Simulation summary

compound; symmetry; case; theory; remark; result
hydroxylated (1̄11) surface of monoclinic HfO₂ with 2.3 terminal and 2.3 bridging OH groups per nm²; -; C atom (bonded to 3 H and C) of intact adsorbed butanal, surface coverage 0.76 nm⁻²; HSE06 ΔSCF on r2SCAN+rVV10 geometries; "its lab check passed, but had no case like this; a bond of the surface opens"; C 1s BE (vs. E_vac of the adsorbate-free surface, one-point calibration to experiment) 289.75 eV
amorphous InGaZnO4; -; "O atom (bonded to 1 In, 1 Ga and 2 Zn; 2.89 Å from the defect) at interstitial H (charge +1; as a hydroxyl; nearest metals Zn at 2.2 Å, In at 2.6 Å, Ga at 2.7 Å, In at 2.8 Å and Ga at 2.9 Å)"; LAK on r2SCAN geometries; "such values missed their lab check; a learned potential made the glass"; oxygen-17 quadrupolar coupling C_Q 2.25 MHz
rock-salt tantalum carbide; -; -; LAK; not checked against measurements; "G/A (ballistic) across (001) 0.946 ×10¹⁵ S/m²; G/A (ballistic) across (110) 1.08 ×10¹⁵ S/m²; G/A (ballistic) across (111) 1.14 ×10¹⁵ S/m²; orientation-averaged ballistic conductance per unit area 1.08 ×10¹⁵ S/m²"
wurtzite GaN; P63mc; interstitial H, charge -1, atom: Ga with 1 H at 1.82 Å and 4 N at 1.97 to 2.03 Å, 1.8 Å from the defect; HSE06 ΔSCF on r2SCAN geometries; such values missed their lab check, which had only other elements; Ga 2p core-level binding energy shift from the defect-free crystal -0.73 eV
magnesium oxide (MgO); Fm3̄m; Arᵢ; r2SCAN with HSE06 band edges; "the carriers may be the host's own; a lower state may be missing; the guest may have taken a host atom's site"; "ZPL energy for hole capture by the +1 charge state 3.56 eV; Franck-Condon shift dFC for capture of a hole by a center of charge +1 2.98 eV; mean phonon energy of the q → q + 1 hole-capture transition with q = +1 45 meV; lower-bound Huang-Rhys factor for capture of a hole by the defect with charge +1 66.1; classical nonradiative hole-trapping barrier (defect charge +1 before capture) 0.03 eV"
CNH(a) → NH(a) + C(a) on the iridium (111) surface; -; -; harmonic transition-state theory on r2SCAN+rVV10//rev-vdW-DF2; the same calculation in rev-vdW-DF2 missed its lab check on barriers; "log₁₀ of the forward rate constant kf (s⁻¹) at 200 °C -7.0; log₁₀ of the forward rate constant kf (s⁻¹) at 300 °C -3.9; log₁₀ of the forward rate constant kf (s⁻¹) at 400 °C -1.7; log10 of the backward rate constant in site⁻¹ s⁻¹ at 300 °C and unit coverages -5.6"
gas-phase reaction AlBr3(AsH3) → AlBr3 + AsH3; -; -; PBE0-D3(BJ); this method missed its lab check; "enthalpy of bond dissociation at 298 K 67.4 kJ/mol; reaction entropy ΔSr (298 K, 1 bar) 142 J/(mol K)"
breakdown of CHCHO already adsorbed on molybdenum (321) into HCO* and CH*; -; -; optB88-vdW//rev-vdW-DF2; not checked against measurements; energy of reaction with all species adsorbed separately -0.02 eV
wurtzite CdS; P63mc; N on S's site; HSE06; not checked against measurements; "zero-phonon transition energy for electron capture by the q = 0 defect 1.64 eV; relaxation energy E_rel (electron capture, initial charge 0) 0.56 eV; average phonon energy for electron capture in charge state 0 27 meV; lower limit of the Huang-Rhys parameter for electron capture at q = 0 21.0; classical activation energy for non-radiative electron capture by a centre of charge 0 0.51 eV; luminescence band maximum for radiative capture of an electron by the defect with charge 0 1.08 eV"
cobalt (Co); P6₃/mmc; Re at an Co lattice site, (0001)⟨11-20⟩ edge dislocation,, b = 1/3⟨11-20⟩, line direction ⟨1-100⟩, slip plane (0001), one defect per 8.7 Å of dislocation line; RPBE; -; "nearest-neighbor distance of Re at the dislocation core 2.51 Å; q_Löwdin(Re) at the dislocation core -0.13 e; Hirshfeld magnetic moment of Re at the dislocation core 0.40 μB; lowest-energy site to core center distance 5.4 Å; excess Voronoi cell volume at its preferred segregation site in the solute-free core 4.3 %"
monoclinic zirconia; P2₁/c; Hᵢ, q = -1, point group C1; HSE06 at r2SCAN's lattice; -; average H–Zr bond length over 2 bonds to the defect H 2.013 Å
wurtzite aluminum nitride; P6₃mc; (O_N + V_Al) complex, charge 0, spin 1, about Cs symmetry, nucleus: N with 3 Al at 1.82 to 1.83 Å, 3.36 Å from the atom with the most spin; r2SCAN on HSE06 geometries; in a test radical the isotropic part was over 25% off the all-electron value; "isotropic hyperfine parameter A_iso of ¹⁴N 14.1 MHz; axial part b of the ¹⁴N hyperfine interaction (A∥ = a_iso + 2b) 7.02 MHz"
zinc-blende SiGe; -; Nb_Si, ordered alloy, total magnetic moment 0 μB for q = +1 and 1 μB for q = 0; HISS; "one vibration describes it poorly; one charge would lose its carrier to a band; such values missed their lab check"; "Huang–Rhys factor in charge state +1, starting from the geometry of charge state 0 1.9; energy of the effective phonon mode at charge +1, 1D configuration coordinate for the +1/0 transition 13 meV; Huang–Rhys factor in charge state 0, starting from the geometry of charge state +1 46; energy of the effective phonon mode at charge 0, 1D configuration coordinate for the +1/0 transition 13 meV; photoluminescence linewidth at 0 K for recombination of a conduction-band electron with the defect in charge state +1 0.06 eV"
gallium phosphide (GaP); F4̄3m; calcium replacing gallium at the intrinsic stacking fault on the (111) plane, q = -1; PBEsol on rescaled r2SCAN geometries (VASP); "not checked against measurements; uncertain by about 0.005 eV from the potential step across the fault"; dopant segregation energy at the site closest to the fault plane, taken from the side of the polar fault with the lower dopant energy, negative values meaning segregation is favored -0.169 eV
alpha-alumina; R3̄c; (Y_Al + Hᵢ) complex, charge +1, C1 symmetry, local vibrational mode: the highest of 3, mainly a stretch of O-H; r²SCAN; -; "KE(defect H)/KE(mode) 0.94; fractional contribution to the kinetic energy of the mode from one oxygen atom located 0.99 Å from the defect hydrogen 0.06; angle between the c axis and the displacement of the defect H atom 40 deg"
second transition state for Si–N bond breaking in aqueous silicon nitride etching by H2O with the aid of H₃PO₄ (cluster model Si(NH₂)(OH)₂-N(SiH₃)₂); -; "3 further explicit waters, etchant at 1 mol/L, associative path; at this point: H transfer"; B3LYP-D4/C-PCM; -; "d(Si–N) for the bond to the leaving group 1.757 Å; magnitude of the unstable-mode frequency 173 cm⁻¹"